{"formula": "VWSi4 (vanadium tungsten silicide)", "sg": "#12", "case": "+3% biaxial strain in the (001) plane", "xc": "GGA-PBE", "mean density of states in a window of roughly ±0.2 eV centred on E_F [states/eV per atom]": 0.343, "E(ε) − E(0) [meV per atom]": 29.05, "⟨σ_∥⟩ (tension positive) [GPa]": 11.04}